Calculated properties

Co2NiSi6 in I4/mmm, -1.2% biaxial strain in the (001) plane by PBE → lowest zone-centre optic mode frequency (negative when imaginary) 153.0 cm^-1
ordered Mg₀.₂₅Zn₀.₇₅O in P3m1, #156, -3% [0001] uniaxial strain by PBEsol → lowest zone-centre optic mode frequency (negative when imaginary) 75.57 cm^-1
ordered Cd₀.₅Zn₀.₅Se in R3m, #160, biaxially strained by +3% in the (0001) plane, cell otherwise fixed by Stillinger-Weber (force field) → lowest zone-centre optic mode frequency (negative when imaginary) 72.98 cm^-1
SrBaSbCl in P4/mmm, #123 by PBEsol → lowest zone-centre optic mode frequency (negative when imaginary) 18.21 cm^-1
B3 zinc(II) oxide, biaxial ε_∥ = -3%, (110) plane by WC → lowest zone-centre optic mode frequency (negative when imaginary) 394.7 cm^-1
MoSi2-type Al₂Os, biaxially strained by +1.6% in the (001) plane, cell otherwise fixed by PBE → lowest zone-centre optic mode frequency (negative when imaginary) 223.5 cm^-1
Al₂CoRu in P4/mmm, #123 by revPBE → lowest zone-centre optic mode frequency (negative when imaginary) 174.2 cm^-1
AlBNAs in P3m1, #156 by rev-vdW-DF2 → lowest zone-centre optic mode frequency (negative when imaginary) -32.47 cm^-1
LaRbSi₄ in Pmmm, #47 by PET-OMat-S (machine-learned potential) → lowest zone-centre optic mode frequency (negative when imaginary) 59.04 cm^-1
CoMo2 in Fmmm by PBEsol → lowest zone-centre optic mode frequency (negative when imaginary) 126.9 cm^-1
Ti₅HfC₃N₃ in Cm, #8 by GFN1-xTB (tight binding) → lowest zone-centre optic mode frequency (negative when imaginary) 121.7 cm^-1
BaB6 in Pm-3m by CHGNet 0.3.0 (machine-learned potential) → lowest zone-centre optic mode frequency (negative when imaginary) 167.5 cm^-1
ordered Si₁.₅Sn₀.₅C in I-4m2, #119 by PET-OMat-S (machine-learned potential) → lowest zone-centre optic mode frequency (negative when imaginary) 42.94 cm^-1
bismuth selenochloride in Pnma, #62, at 6 GPa by PBE → lowest zone-centre optic mode frequency (negative when imaginary) 31.76 cm^-1, mean clamped-ion dielectric constant 10.04, zero-frequency electronic refractive index (directional average) 3.168
ordered Ga₀.₅Al₀.₅P in P3m1, #156, at 2 GPa by r2SCAN → lowest zone-centre optic mode frequency (negative when imaginary) 74.98 cm^-1
pyrochlore Zr₂Lu₂O₇ in Fd-3m, #227 by SevenNet-0 (machine-learned potential) → lowest zone-centre optic mode frequency (negative when imaginary) -35.02 cm^-1
BAl₂P₂As in Imm2, #44 by PET-MAD-S 1.6 (machine-learned potential) → lowest zone-centre optic mode frequency (negative when imaginary) 124.3 cm^-1
ordered GaP₀.₅Sb₀.₅ in R3m, #160, in the unit cell of In₂PSb by PBEsol → lowest zone-centre optic mode frequency (negative when imaginary) 64.39 cm^-1
ordered SrHf₀.₅Zr₀.₅O₃ in Amm2, #38 by MACE-MPA-0+D3(BJ) (machine-learned potential) → lowest zone-centre optic mode frequency (negative when imaginary) 18.51 cm^-1
TaK₂SbO₆ in Fm-3m, #225 by PET-OMAD-S (machine-learned potential) → lowest zone-centre optic mode frequency (negative when imaginary) 138.4 cm^-1
SnCSi₂O₈ in Cmmm, #65 by PBE → lowest zone-centre optic mode frequency (negative when imaginary) -531.3 cm^-1
AlGa₂In₃P₆ in Cm, #8 by PET-MAD-S 1.6 (machine-learned potential) → lowest zone-centre optic mode frequency (negative when imaginary) 58.73 cm^-1
gallium(III) phosphide, two-dimensional crystal by PET-OMAD-S (machine-learned potential) → lowest zone-centre optic mode frequency (negative when imaginary) -48.81 cm^-1
Ba₂CsAsCl₂ in P-6m2, #187 by PBE → lowest zone-centre optic mode frequency (negative when imaginary) 24.82 cm^-1